HSE06 on r2SCAN geometries run on low-density amorphous InGaZnO4 (4.75 g/cm³), O atom (bonded to 1 Ga and 2 Zn; 3.78 Å from the defect) at interstitial H (charge +1; as a hydroxyl; nearest metals Zn at 2.4 Å, Zn at 2.4 Å, Ga at 2.7 Å, In at 2.9 Å and Zn at 3.4 Å) (remark: such values missed their lab check; a learned potential made the glass) finished: oxygen-17 quadrupolar coupling C_Q = 4.20 MHz
HISS run on germanium-I, H–Sn complex (H_i–Sn_Ge), net spin 0 μB at charge +1 and 1 μB at charge 0, in a metastable form at charge +1 (remark: one charge is never the lowest (negative U); the pair isn't bound at some charges; one charge would lose its carrier to a band) finished: mass-weighted lattice relaxation ΔQ between the +1 and 0 charge states = 2.55 amu^½ Å, maximum displacement of any atom between the q = +1 and q = 0 geometries = 0.19 Å
rev-vdW-DF2 run on SiI3OH adsorbed on Si-terminated Mo3Si(110) (remark: this method missed its lab check on binding energies) finished: ΔG of adsorption at 200 °C and a pressure of 10 Pa, harmonic adsorbate model = -0.91 eV, ΔG of adsorption at 300 °C and a pressure of 10 Pa, harmonic adsorbate model = -0.63 eV, ΔG of adsorption at 400 °C and a pressure of 10 Pa, harmonic adsorbate model = -0.34 eV
DFT (r2SCAN) run on a-InGaZnO (In:Ga:Zn = 3:2:1), 10 non-hydroxyl O atoms (those within 4 Å of the defect) at interstitial H (charge -1; as a hydroxyl; nearest metals Zn at 2.5 Å, Ga at 2.5 Å, In at 2.7 Å, In at 2.8 Å and Ga at 3.0 Å) (remark: not checked against measurements; a learned potential made the glass; metals trap two of the electrons, and in HSE06 such forms are almost never as stable as charge +1; without the cell's charged background, about 0.2 eV higher per unit of positive charge) finished: mean initial-state chemical shift in O 1s binding energy with respect to the same sites in the defect-free host = -0.09 eV